Calculated properties

Compound & Case & Theory & Remark & Result \\
\hline
gaseous Mo(OMe)3 & name: trimethoxomolybdenum & G0W0@ωB97X-D3(BJ)//ωB97X-D3(BJ) & not checked against measurements & binding energy of occupied level 7, counted from the highest, with levels of like energy grouped 11.8 eV; binding energy of occupied level 8, counted from the highest, with levels of like energy grouped 15.0 eV; binding energy of occupied level 9, counted from the highest, with levels of like energy grouped 15.1 eV; binding energy of occupied level 10, counted from the highest, with levels of like energy grouped 15.4 eV; binding energy of occupied level 11, counted from the highest, with levels of like energy grouped 15.7 eV; binding energy of occupied level 12, counted from the highest, with levels of like energy grouped 21.9 eV \\
gaseous Re(OH)3 & name: trihydroxorhenium & G0W0@ωB97X-D3(BJ)//ωB97X-D3(BJ) & not checked against measurements & binding energy of occupied level 7, counted from the highest, with levels of like energy grouped 13.9 eV; binding energy of occupied level 8, counted from the highest, with levels of like energy grouped 14.3 eV; binding energy of occupied level 9, counted from the highest, with levels of like energy grouped 17.2 eV; binding energy of occupied level 10, counted from the highest, with levels of like energy grouped 17.7 eV; binding energy of occupied level 11, counted from the highest, with levels of like energy grouped 31.0 eV \\
gaseous Cu(NH3) & name: amminecopper & G0W0@ωB97X-D3(BJ)//ωB97X-D3(BJ) & not checked against measurements & binding energy of occupied level 7, counted from the highest, with levels of like energy grouped 18.0 eV; binding energy of occupied level 8, counted from the highest, with levels of like energy grouped 29.0 eV \\
gaseous As(NCO)3 & name: tris(isocyanato)arsine & G0W0@ωB97X-D3(BJ)//ωB97X-D3(BJ) & - & binding energy of occupied level 7, counted from the highest, with levels of like energy grouped 14.1 eV; binding energy of occupied level 8, counted from the highest, with levels of like energy grouped 16.2 eV; binding energy of occupied level 9, counted from the highest, with levels of like energy grouped 16.6 eV; binding energy of occupied level 10, counted from the highest, with levels of like energy grouped 17.6 eV; binding energy of occupied level 11, counted from the highest, with levels of like energy grouped 18.0 eV; binding energy of occupied level 12, counted from the highest, with levels of like energy grouped 18.6 eV \\
gaseous Ti(OMe)4(SMe2) & name: (dimethyl sulfide)tetramethoxotitanium & G0W0@ωB97X-D3(BJ)//ωB97X-D3(BJ) & not checked against measurements & binding energy of occupied level 7, counted from the highest, with levels of like energy grouped 11.6 eV; binding energy of occupied level 8, counted from the highest, with levels of like energy grouped 12.9 eV; binding energy of occupied level 9, counted from the highest, with levels of like energy grouped 14.3 eV; binding energy of occupied level 10, counted from the highest, with levels of like energy grouped 14.4 eV; binding energy of occupied level 11, counted from the highest, with levels of like energy grouped 14.8 eV; binding energy of occupied level 12, counted from the highest, with levels of like energy grouped 14.8 eV \\
gaseous SiF(NCO) & name: fluoro(isocyanato)silicon & G0W0@ωB97X-D3(BJ)//ωB97X-D3(BJ) & - & binding energy of occupied level 7, counted from the highest, with levels of like energy grouped 17.5 eV; binding energy of occupied level 8, counted from the highest, with levels of like energy grouped 18.1 eV \\
gaseous Zr(NH2)4 & name: tetraamidozirconium & G0W0@ωB97X-D3(BJ)//ωB97X-D3(BJ) & not checked against measurements & binding energy of occupied level 7, counted from the highest, with levels of like energy grouped 25.2 eV; binding energy of occupied level 8, counted from the highest, with levels of like energy grouped 36.3 eV \\
gaseous GeOI2 & name: diiodooxogermanium & G0W0@ωB97X-D3(BJ)//ωB97X-D3(BJ) & - & binding energy of occupied level 7, counted from the highest, with levels of like energy grouped 12.5 eV; binding energy of occupied level 8, counted from the highest, with levels of like energy grouped 12.9 eV; binding energy of occupied level 9, counted from the highest, with levels of like energy grouped 16.5 eV \\
gaseous VO(OH)3 & name: trihydroxooxovanadium & G0W0@ωB97X-D3(BJ)//ωB97X-D3(BJ) & not checked against measurements & binding energy of occupied level 7, counted from the highest, with levels of like energy grouped 17.2 eV; binding energy of occupied level 8, counted from the highest, with levels of like energy grouped 17.3 eV; binding energy of occupied level 9, counted from the highest, with levels of like energy grouped 28.9 eV; binding energy of occupied level 10, counted from the highest, with levels of like energy grouped 30.8 eV \\
gaseous SbF2 & name: antimony difluoride & G0W0@ωB97X-D3(BJ)//ωB97X-D3(BJ) & not checked against measurements & binding energy of occupied level 7, counted from the highest, with levels of like energy grouped 15.4 eV; binding energy of occupied level 8, counted from the highest, with levels of like energy grouped 16.0 eV; binding energy of occupied level 9, counted from the highest, with levels of like energy grouped 18.8 eV; binding energy of occupied level 10, counted from the highest, with levels of like energy grouped 19.4 eV; binding energy of occupied level 11, counted from the highest, with levels of like energy grouped 36.0 eV \\
gaseous GeFCl2 & name: dichlorofluorogermyl radical & G0W0@ωB97X-D3(BJ)//ωB97X-D3(BJ) & not checked against measurements & binding energy of occupied level 7, counted from the highest, with levels of like energy grouped 14.2 eV; binding energy of occupied level 8, counted from the highest, with levels of like energy grouped 15.3 eV; binding energy of occupied level 9, counted from the highest, with levels of like energy grouped 15.5 eV; binding energy of occupied level 10, counted from the highest, with levels of like energy grouped 15.6 eV; binding energy of occupied level 11, counted from the highest, with levels of like energy grouped 15.7 eV; binding energy of occupied level 12, counted from the highest, with levels of like energy grouped 16.0 eV \\
gaseous Se(NH2)(OiPr) & name: amido(isopropoxo)selenium & G0W0@ωB97X-D3(BJ)//ωB97X-D3(BJ) & - & binding energy of occupied level 7, counted from the highest, with levels of like energy grouped 13.5 eV; binding energy of occupied level 8, counted from the highest, with levels of like energy grouped 13.9 eV; binding energy of occupied level 9, counted from the highest, with levels of like energy grouped 14.1 eV; binding energy of occupied level 10, counted from the highest, with levels of like energy grouped 15.2 eV; binding energy of occupied level 11, counted from the highest, with levels of like energy grouped 15.6 eV; binding energy of occupied level 12, counted from the highest, with levels of like energy grouped 16.6 eV \\